RbCsTe₃ (Cmc2₁); r2SCAN+rVV10; volume per atom 42.7 A^3/atom
GaKGe₂S₆ (P1); r2SCAN+rVV10; volume per atom 23.5 A^3/atom
EuMg2Pd (Cmcm); r2SCAN; volume per atom 23.7 A^3/atom
Ni₃CoLaB₄ (Pc), without spin polarization; PBE; volume per atom 11.0 A^3/atom
CrBaO₃ (Cc); r2SCAN+U+rVV10; volume per atom 13.7 A^3/atom
VRaHO₂ (Cmcm); r2SCAN+U+rVV10; volume per atom 14.3 A^3/atom
Co₄Li₅O₉ (P-3m1); r2SCAN+U; volume per atom 8.1 A^3/atom
FeAcSi (P4/nmm); r2SCAN+rVV10; volume per atom 22.2 A^3/atom